Ca2CuZn3 (R-3m); LDA; theoretical band gap: 0.00 eV
Cd2OS (P3m1), under 0.5 GPa; WC; theoretical band gap: 0.00 eV